Simulation summary

Task: estimate the r²SCAN+rVV10 with HSE06 band edges result for the Pb (100)/As₂S₃ (010) interface (remark: this method failed a lab check: a barrier's change between two metals on one substrate).
Answer: n-type Schottky barrier 0.776 eV and p-type Schottky barrier 1.93 eV

Q: What does r²SCAN+rVV10 with HSE06 band edges give for C2/m NbTe2(20-1) on F-43m CdS(110) (remark: this method failed a lab check: a barrier's change between two metals on one substrate)?
A: The n-type Schottky barrier is 0.719 eV and the p-type Schottky barrier is 1.39 eV.

Task: estimate the r²SCAN with HSE06 band edges result for TaSi₂/CdZnTe₂ (001) (remark: this method failed a lab check: a barrier's change between two contacts on one III–V crystal; this method failed a lab check: a barrier's change between two nitrides or other such compounds on Si or Ge).
Answer: n-type Schottky barrier 1.08 eV and p-type Schottky barrier 0.398 eV

Task: estimate the r²SCAN with HSE06 band edges result for PtGe2 on In2AsP(001) (remark: this method failed a lab check: a barrier's change between two contacts on one III–V crystal; this method failed a lab check: a barrier's change between two nitrides or other such compounds on Si or Ge).
Answer: n-type Schottky barrier 0.191 eV and p-type Schottky barrier 0.560 eV

Task: estimate the r²SCAN with HSE06 band edges result for ScSi/CdTe (001) (remark: this method failed a lab check: a barrier's change between two contacts on one III–V crystal; this method failed a lab check: a barrier's change between two nitrides or other such compounds on Si or Ge).
Answer: n-type Schottky barrier 0.219 eV and p-type Schottky barrier 1.02 eV

Q: What does r²SCAN+rVV10 with HSE06 band edges give for monolayer WSi2N4 on WSi2(110) (remark: this method failed a lab check: a barrier's change between two contacts, against spectra)?
A: The n-type Schottky barrier is 1.02 eV and the p-type Schottky barrier is 1.68 eV.

Task: estimate the r²SCAN with HSE06 band edges result for Sb/Ge (110).
Answer: n-type Schottky barrier 0.509 eV and p-type Schottky barrier 0.144 eV

Task: estimate the r²SCAN+rVV10 with HSE06 band edges result for the Au (111)/SrMoO₄ (112) interface (remark: this method failed a lab check: a barrier's change between two metals on one substrate).
Answer: n-type Schottky barrier 1.71 eV and p-type Schottky barrier 3.47 eV